DFT results

## Al2CaSiO6 (P2_1/c)
r2SCAN results
average QTAIM atomic volume of Ca: 11.3 Å^3
average QTAIM atomic volume of Al: 3.4 Å^3
average QTAIM atomic volume of Si: 2.8 Å^3
average QTAIM atomic volume of O: 14.2 Å^3

## Cu2SrK2Cl6 (C2/m)
r²SCAN+rVV10 results
formation energy per atom: -1.80 eV per atom

## Ti4YCa3O12 (Pm)
r²SCAN+U results
ωp: 1.83 eV
rms electron group velocity at EF: 3.03 ×10⁵ m/s
electrical resistivity times electron MFP: 44.8 ×10⁻¹⁶ Ω m²
ħω_p,min: 1.69 eV
ħω_p (max): 1.95 eV
ρ × λ (best axis): 40.4 ×10⁻¹⁶ Ω m²

## NbBr3Cl (C2/m)
HSE06 results
theoretical bandgap: 1.78 eV

## PdNi3Ca2P4 (P-4m2)
r2SCAN results
shear modulus: 52.7 GPa
elastic modulus (E): 139 GPa
Poisson ratio (ν): 0.32
ρ: 5.40 g/cm^3
bulk modulus: 125 GPa
A^U: 0.18

## Hf2In (P63/mmc)
r2SCAN results
interband contribution to ε2 at 0.5 eV: 24
interband contribution to ε2 at 0.75 eV: 17
interband contribution to ε2 at 1 eV: 21
interband contribution to ε2 at 1.25 eV: 27
interband contribution to ε2 at 1.5 eV: 24
interband contribution to ε2 at 2 eV: 17

## InAg2GeSe4 (Pmn2_1)
r²SCAN+rVV10 results
Ag 4d orbital occupancy per atom: 9.8
barycentre of the filled part of the Ag 4d band referenced to the Fermi energy: -4.02 eV
In 5s orbital occupancy per atom: 1.1
barycentre of the filled part of the In 5s band referenced to the Fermi energy: -6.44 eV
In 5p orbital occupancy per atom: 1.6
Ge 4s orbital occupancy per atom: 1.5

## Ag7Pd (Fm-3m)
r2SCAN results
formation energy per atom: -0.04 eV per atom

## NbPd2Zn3 (P4/mmm)
r2SCAN results
density of electronic states at εF: 0.28 per eV per atom

## TiPd2Pt9 (P4/mmm)
r2SCAN results
mean net atomic charge of Ti from Bader analysis: 1.71 e
mean net atomic charge of Pd from Bader analysis: 0.16 e
mean net atomic charge of Pt from Bader analysis: -0.23 e

## Cr2TeSe2 (Immm)
r2SCAN results
ωp: 1.41 eV
rms electron group velocity at EF: 2.35 ×10⁵ m/s
electrical resistivity times electron MFP: 68.1 ×10⁻¹⁶ Ω m²
ħω_p,min: 1.06 eV
ħω_p (max): 1.89 eV
ρ × λ (best axis): 39.8 ×10⁻¹⁶ Ω m²

## HfCo4Ge6 (I-42m)
r2SCAN results
shear modulus: 62.9 GPa
elastic modulus (E): 166 GPa
Poisson ratio (ν): 0.32
ρ: 8.77 g/cm^3
bulk modulus: 153 GPa
A^U: 1.2